Computed values

With r²SCAN+U, we obtain for Co2B2O5 (P-1) a pressure coefficient of the band gap dE_g/dP of -0.9 meV/GPa, a computed V(dE_g/dV) of 0.12 eV, a computed slope of the minimum direct gap vs. ln(V/V0) of -0.38 eV, a relative change in magnetic moment per unit volumetric strain, (dM/M)/(dV/V) of 0.02 and a bulk modulus of elasticity of 131 GPa.
Calculations on CoIrSi (Pnma) with r2SCAN yield a Co-site Vzz of 2.92 ×10²¹ V/m², an asymmetry parameter of the electric field gradient at Co of 0.69, an unsigned quadrupole coupling constant (QCC) of Co of 29.7 MHz, a highest ν_NQR(Co) of 6.04 MHz, a Si-site Vzz of 3.25 ×10²¹ V/m² and an asymmetry parameter of the electric field gradient at Si of 0.04.
With r2SCAN, we obtain for Y2RhAl4Ge2 (I4/mmm) a bare plasma frequency ωpl of 3.12 eV, a vF,rms of 5.77 ×10⁵ m/s, a resistivity–mean free path product (ρλ) of 30.4 ×10⁻¹⁶ Ω m², an ωp,min of 2.01 eV, a maximum Drude plasma frequency of 3.54 eV and a ρ × λ (best axis) of 23.5 ×10⁻¹⁶ Ω m².
Calculations on AgGe2SiP4 (Fmm2) with r2SCAN yield a bare plasma frequency ωpl of 3.48 eV, a vF,rms of 7.53 ×10⁵ m/s, a resistivity–mean free path product (ρλ) of 32.9 ×10⁻¹⁶ Ω m², an ωp,min of 1.43 eV, a maximum Drude plasma frequency of 5.64 eV and a ρ × λ (best axis) of 13.4 ×10⁻¹⁶ Ω m².
With r²SCAN+rVV10, we obtain for C6H6AgN3O4 (P21/c) a Bader partial charge averaged over Ag sites of 0.68 e, a Bader partial charge averaged over C sites of 0.99 e, a Bader partial charge averaged over O sites of -1.26 e, a Bader partial charge averaged over N sites of -0.97 e and a Bader partial charge averaged over H sites of 0.22 e.
With r2SCAN, we obtain for Li2CeScSe4 (P2/m) an on-site magnetic moment m_Ce of 1.00 Bohr magnetons.
With r2SCAN, we obtain for Au6ZnSb (C2/m) a Bader partial charge averaged over Au sites of -0.22 e, a Bader partial charge averaged over Zn sites of 0.68 e and a Bader partial charge averaged over Sb sites of 0.67 e.
With r²SCAN+U, we obtain for SrMgVF6 (P-31c) a nearest-neighbour Mg–F distance of 1.99 angstrom, a nearest-neighbour V–F distance of 2.08 angstrom and a nearest-neighbour Sr–F distance of 2.44 angstrom.
Calculations on SrCrO(AsO4) (C2/c) with r²SCAN+U yield an electron occupation of the 2p subshell per oxygen atom of 5.0 and an occupied O 2p band centre relative to the VBM of -4.30 eV.
Calculations on MnTi3S8 (R-3m) with r²SCAN+rVV10 yield a density of states at the Fermi level of 0.020 per eV per atom.
Calculations on C22H16Ag4N14O12 (P-1) with r²SCAN+rVV10 shifted to the HSE06 gap yield an E_onset (direct absorption, α = 1/μm) of 3.83 eV, a computed absorption onset relative to the band gap of 0.05 eV, an E_onset (direct absorption, α = 10/μm) of 4.51 eV, an absorption coefficient at 589 nm from direct transitions of 0.00 per μm and a theoretical maximum power conversion efficiency of a 0.5 μm thick solar cell from direct absorption of 0.2 %.
Calculations on AmIF (P4/nmm) with r²SCAN+rVV10 shifted to the HSE06 gap yield a no(589 nm) of 2.31 and a refractive index along the c axis at 589 nm of 2.19.
With r2SCAN, we obtain for RbLuP2O7 (P21/c) a second-order elastic constant C44 of 18.6 GPa, a second-order elastic constant C55 of 20.1 GPa, a second-order elastic constant C66 of 54.6 GPa, a second-order elastic constant C15 of 7.5 GPa, a second-order elastic constant C25 of 6.6 GPa and a second-order elastic constant C35 of -4.1 GPa.
Calculations on La2IrIn (P4/mmm) with r2SCAN yield an electron occupation of the 5d subshell per lanthanum atom of 2.1, an occupied La 5d band center relative to the Fermi level of -2.45 eV, an electron occupation of the 4f subshell per lanthanum atom of 0.2, an occupied La 4f band center relative to the Fermi level of -1.79 eV, an electron occupation of the 5d subshell per iridium atom of 8.0 and an occupied Ir 5d band center relative to the Fermi level of -2.47 eV.
Calculations on Na4Ge2Se5 (P-1) with r²SCAN+rVV10 yield a me* at 4° from a of 0.37 m_e, an electron effective mass me* at 10° from the (001) normal of 0.48 m_e and an electron effective mass at 6° from the normal to the ac plane of 4.0 m_e.
With r²SCAN+U, we obtain for Mn4O(PO4)2 (P21/c) a cell volume per atom of 11.9 Å3/atom.